{"formula": "Al3GaP4", "sg": "Amm2, #38", "case": "V(P) (q = 0) defect (next to 4 Al), vs. pure elements, 32 atoms/cell", "xc": "vdW-DF", "remark": "doubtful: it includes the strain energy of another functional's geometry", "defect formation energy [eV]": 4.04}
{"formula": "Y3MnAl3Ge2", "sg": "P-62m", "case": "neutral Al vacancy, 27-atom cell, from the pure elements", "xc": "HSE06", "remark": "not the ground state; doubtful: it includes the strain energy of another functional's geometry", "defect formation energy [eV]": 1.56}
{"formula": "AgNO3", "sg": "R-3c, #167", "case": "V(N) (q = 0) defect, vs. pure elements, 30 atoms/cell", "xc": "r2SCAN", "defect formation energy [eV]": 2.37}
{"formula": "La3ScSn12", "sg": "P4/mmm, #123", "case": "V(Sn) (q = 0) defect (site 3 of 5), vs. pure elements, 32 atoms/cell", "xc": "PET-OMAD-S (machine-learned potential)", "defect formation energy [eV]": 0.54}
{"formula": "TaCl4", "sg": "C2/m", "case": "neutral Cl vacancy (site 2 of 3), 40-atom cell, Cl-rich", "xc": "rVV10", "defect formation energy [eV]": 3.44}
{"formula": "Rb2PdSe2", "sg": "Immm", "case": "neutral Se interstitial, 35-atom cell, from the pure elements", "xc": "HSE06", "remark": "doubtful: it includes the strain energy of another functional's geometry", "defect formation energy [eV]": 0.73}
{"formula": "F6MoNi", "sg": "R-3, #148", "case": "Cu(i) (q = 0) defect, vs. pure elements, 32 atoms/cell", "xc": "r2SCAN+rVV10", "defect formation energy [eV]": 2.00}
{"formula": "Sr2Mg5In3", "sg": "P-4m2", "case": "neutral In-on-Sr antisite, 30-atom cell, from the pure elements", "xc": "r2SCAN", "defect formation energy [eV]": 1.48}
{"formula": "In6S2Se3Te", "sg": "Cm, #8", "case": "V(In) (q = 0) defect (site 2 of 6), vs. pure elements, 36 atoms/cell", "xc": "vdW-DF3-opt1", "remark": "doubtful: it includes the strain energy of another functional's geometry", "defect formation energy [eV]": 2.38}
{"formula": "Cu2La2P3", "sg": "P-1, #2", "case": "V(Cu) (q = 0) defect (5-fold site), vs. pure elements, 28 atoms/cell", "xc": "PET-OMat-S (machine-learned potential)", "defect formation energy [eV]": 1.05}
{"formula": "IrMgZn", "sg": "C2/m, #12", "case": "Ir(Mg) (q = 0) defect, vs. pure elements, 36 atoms/cell", "xc": "PBEsol", "defect formation energy [eV]": 1.89}
{"formula": "AlCuIn4O8", "sg": "F-43m, #216", "case": "Cu(In) (q = 0) defect, vs. pure elements, 28 atoms/cell", "xc": "GAM", "remark": "doubtful: it includes the strain energy of another functional's geometry", "defect formation energy [eV]": 1.43}
{"formula": "In2N6Sc3Y", "sg": "P3m1, #156", "case": "F(i) (q = 0) defect, vs. pure elements, 48 atoms/cell", "xc": "PET-MAD-S 1.6 (machine-learned potential)", "defect formation energy [eV]": -0.16}
{"formula": "Al2C2CrTa3", "sg": "P3m1, #156", "case": "Al(Ta) (q = 0) defect (site 3 of 3), vs. pure elements, 32 atoms/cell", "xc": "SevenNet-0 (machine-learned potential)", "defect formation energy [eV]": 1.48}
{"formula": "Mn2O7V2", "sg": "P-1, #2", "case": "v(O) (q = 0) defect (4-fold site), vs. pure elements, 66 atoms/cell", "xc": "PBEsol", "defect formation energy [eV]": 4.45}
{"formula": "Hf2Se8TiZr", "sg": "P1, #1", "case": "V(Se) (q = 0) defect (site 8 of 8), vs. pure elements, 24 atoms/cell", "xc": "vdW-DF2", "remark": "doubtful: it includes the strain energy of another functional's geometry", "defect formation energy [eV]": 3.13}
{"formula": "HfNi4Pt", "sg": "F-43m, #216", "case": "V(Ni) (q = 0) defect, vs. pure elements, 24 atoms/cell", "xc": "rMS-RPBEl", "remark": "doubtful: it includes the strain energy of another functional's geometry", "defect formation energy [eV]": 1.62}
{"formula": "Ga3InPt4Y2", "sg": "P-4m2, #115", "case": "Y(Ga) (q = 0) defect (8-fold site), vs. pure elements, 30 atoms/cell", "xc": "r2SCAN", "defect formation energy [eV]": 0.08}
{"formula": "Cu5S7Si2", "sg": "C2, #5", "case": "N(i) (q = 0) defect, vs. pure elements, 28 atoms/cell", "xc": "SevenNet-0 (machine-learned potential)", "defect formation energy [eV]": 1.53}
{"formula": "Cs2Cu3HfF12", "sg": "R-3m", "case": "neutral Cs interstitial, 36-atom cell, from the pure elements", "xc": "PBEsol", "remark": "not the ground state", "defect formation energy [eV]": -2.68}
{"formula": "Mg2Au4AgZn", "sg": "P4/mmm", "case": "neutral Au-on-Ag antisite, 32-atom cell, from the pure elements", "xc": "HSE06", "remark": "doubtful: it includes the strain energy of another functional's geometry", "defect formation energy [eV]": -0.13}
{"formula": "AlGa4Y", "sg": "Pmma, #51", "case": "Al(Ga) (q = 0) defect (next to 1 Al, 8 Ga and 3 Y), vs. pure elements, 48 atoms/cell", "xc": "PBEsol", "defect formation energy [eV]": 0.12}
{"formula": "A15 GeMo3", "case": "V(Ge) (q = 0) defect, in the germanium-rich limit, using a cell of 32 atoms", "xc": "PBEsol", "defect formation energy [eV]": 3.18}
{"formula": "InMo3S3", "sg": "P6_3/m, #176", "case": "V(S) (q = 0) defect, vs. pure elements, 28 atoms/cell", "xc": "HSE06", "remark": "doubtful: it includes the strain energy of another functional's geometry", "defect formation energy [eV]": 3.33}
{"formula": "La3ScY12", "sg": "P4/mmm, #123", "case": "V(Y) (q = 0) defect (site 1 of 5), vs. pure elements, 32 atoms/cell", "xc": "PET-MAD-S 1.6 (machine-learned potential)", "defect formation energy [eV]": 1.65}
{"formula": "Ge4Pd5Pt4", "sg": "P-1, #2", "case": "V(Pt) (q = 0) defect, vs. pure elements, 26 atoms/cell", "xc": "HSE06", "remark": "doubtful: it includes the strain energy of another functional's geometry", "defect formation energy [eV]": 1.07}
{"formula": "HNi2", "sg": "P-3m1, #164", "case": "V(H) (q = 0) defect, in the nickel-rich limit, using a cell of 27 atoms", "xc": "OFR2", "remark": "doubtful: it includes the strain energy of another functional's geometry", "defect formation energy [eV]": 0.26}
{"formula": "AuV", "sg": "P4/nmm, #129", "case": "Au(V) (q = 0) defect, in the vanadium-rich limit, using a cell of 32 atoms", "xc": "r2SCAN+rVV10", "defect formation energy [eV]": 0.27}
{"formula": "AgBiCa2Se4", "sg": "P2/m, #10", "case": "V(Ca) (q = 0) defect (site 2 of 2), vs. pure elements, 32 atoms/cell", "xc": "r2SCAN", "defect formation energy [eV]": 5.56}
{"formula": "Mg2N4SrW", "sg": "Pmn2_1, #31", "case": "Mg(i) (q = 0) defect, vs. pure elements, 32 atoms/cell", "xc": "MS0", "remark": "doubtful: it includes the strain energy of another functional's geometry", "defect formation energy [eV]": 4.59}
{"formula": "BiHf2NaO6", "sg": "R3, #146", "case": "V(O) (q = 0) defect (2-fold site), vs. pure elements, 40 atoms/cell", "xc": "SevenNet-l3i5 (machine-learned potential)", "defect formation energy [eV]": 5.43}
{"formula": "AuLa2Rh2", "sg": "P4/mbm, #127", "case": "La(i) (q = 0) defect, vs. pure elements, 30 atoms/cell", "xc": "PET-OMAD-S (machine-learned potential)", "defect formation energy [eV]": 0.57}